Computed values

According to hybrid DFT (HSE06), a F–Zr defect pair (F_O–Zr_Sc) in cubic scandium oxide (Ia-3) (ground-state configuration in each charge state) (remark: the supercell may bias an open shell's anisotropy; not checked against measurements) has a lowest principal value of the elastic dipole tensor for q = +1, EF = E_VBM (positive = expansive) of 4.9 eV, an intermediate principal value of the force dipole tensor (elastic dipole, positive for dilation of the crystal) in the +1 charge state, EF at the valence band top of 5.2 eV and a highest elastic dipole principal value for the defect with charge +1, Fermi level at the top of the valence band (expansion positive) of 7.5 eV.
At the DD-RSH-CAM level, a Mn-on-Ba substitution in tetragonal barium titanate (remark: the perfect host is probably unstable at 0 K; a charge may not be stable; the carriers may be the host's own; this method missed its lab check) shows a highest stable defect charge state of 2 e.
At the DFT (PBEsol) level, the band of the torsion of OH bonded to Si (mixed with the torsion of OH bonded to B; one mode per cell) at the reacting site before the step B-O-H* + HfCl4 → B-O-HfCl3* + HCl (earlier: BCl3 binds at O-H and loses Cl as HCl, then H2O replaces the grafted group's Cl with OH, releasing HCl (twice)) on (101) surface of α-cristobalite SiO2 with 4.9 Q³ silanols/nm² (1.6 nm² surface cell) (remark: not checked against measurements) shows an IR band intensity per simulation cell (electric field along the surface normal) of 0.0 km/mol.
According to DFT (r2SCAN), an O atom (bonded to 1 Ga and 3 Zn; 3.65 Å from the defect) at an O vacancy (charge 0; the missing O was bonded to 2 Ga and 1 Zn; nearest metals Ga at 1.5 Å, Ga at 1.6 Å, Zn at 1.9 Å, Ga at 3.5 Å and Zn at 3.5 Å) in a-In–Ga–Zn–O with cation ratio In:Ga:Zn = 1:3:2 (remark: such values missed their lab check; a learned potential made the glass) has a ¹⁷O quadrupole coupling constant (C_Q) of 4.05 MHz and a quadrupolar asymmetry parameter ηQ of 0.37.
At the r²SCAN+rVV10 level, a single S atom adsorbed on Al(111) (remark: not checked against measurements) shows an Eb of the adatom relative to the free atom (negative = bound) of -5.212 eV.
At the RPBE on r²SCAN+rVV10 geometries level, a short-circuited W(110)/Hf0.5Zr0.5O2(001)/W(110) capacitor with a polar Pca2_1 film (d = 8 cation planes, ordered, bcc W strained to the film, ideal abrupt interfaces, one domain, P counted from cubic fluorite, top interface with Nb in place of all outermost cations and 1/2 extra O per outermost cation, polarized away from the top interface) (remark: not checked against measurements) shows a change in electron barrier height at the top interface relative to the stoichiometric interface of 0.16 eV.
According to r²SCAN on HSE06 geometries, B on C's site next to a vacancy of C in 3C-SiC (F-43m) (3C polytype, charge 0, spin 1/2, about Cs symmetry, nucleus: C with 4 Si at 1.86 to 1.89 Å, 3.72 Å from the atom with the most spin, mean of 2 alike) (remark: in a test radical the isotropic part was over 25% off the all-electron value) has an isotropic HFCC for ¹³C of 18.1 MHz and a ¹³C anisotropic hyperfine parameter b (A∥ = a + 2b) of 2.84 MHz.
According to r²SCAN+rVV10, WSSe bilayer on the AbA BcB-to-AbA CaC sliding path, upper layer S-W-Se and lower layer Se-W-S (bottom to top) (under -4% biaxial strain, stacking listed bottom to top, anions in uppercase) (remark: not checked against measurements) has a sliding energy barrier per unit area of 1.543 meV/Å^2, a maximum interlayer shear stress of 434 MPa, a second-order 2D elastic constant C11 of a single sheet of 196.0 N/m and a second-order 2D elastic constant C12 of a single sheet of 38.0 N/m.
At the r²SCAN+rVV10 level, the reaction Si-N + H2 → Si-H + H-N of one molecule with one Si-N bond in amorphous hydrogenated silicon carbonitride (a-SiCN:H) containing 21 at.% hydrogen (Si46N32C26H28 model) (at one 1.94 Å bond picked for a low transition state, with the attacked Si bonded to 2 N and 2 C, and the leaving N to 3 Si at angles of 103° and 144° to the bond, at the transition state) (remark: the glass is a bond-switching model) shows a partial charge of the attacked silicon from Bader analysis of 2.79 e, a QTAIM charge of the leaving N atom of -2.13 e, a q_Bader(attacking H of the molecule) of -0.37 e and a QTAIM charge of the transferred H atom of 0.26 e.
At the RPBE//rev-vdW-DF2 level, HCO adsorbed on O-precovered Ru(0001) with 11.8 O atoms per nm² (supercell area of 1.02 nm²) (remark: the same calculation in rev-vdW-DF2 missed its lab check on clean surfaces; an adsorbed state may be short-lived) shows a change in E_ads with respect to the pristine surface (positive = less strongly bound) of 0.90 eV.
At the hybrid DFT (HSE06) level, a Ga vacancy near the Si3N4 interface on both polar faces of Al0.25Ga0.75N (depth 3.9 Å in Al0.25Ga0.75N, interface 2 = N-polar (000-1) Al0.25Ga0.75N meeting Si3N4, 4 N nearest neighbours) (remark: one site in one model; the defect moves or rebonds away from this site) shows a total spin magnetization in charge state -3 of 0.00 μB and a d(N–N), shortest across the vacancy in the -3 charge state of 3.01 Å.
According to HSE06 on r²SCAN geometries, a Zn atom (bonded to 4 O; 3.38 Å from the defect) at an O vacancy holding two H (charge +2; as one H on metal and a hydroxyl; the missing O was bonded to 1 Ga and 3 Zn; nearest metals Ga at 1.7 Å, Zn at 2.3 Å, Zn at 2.8 Å, Zn at 3.0 Å and Zn at 3.4 Å) in amorphous Ga-Zn oxide (Ga:Zn = 1:2) (remark: such values missed their lab check; a learned potential made the glass) has a C_Q (e²qQ/h) of ⁶⁷Zn of -14.7 MHz.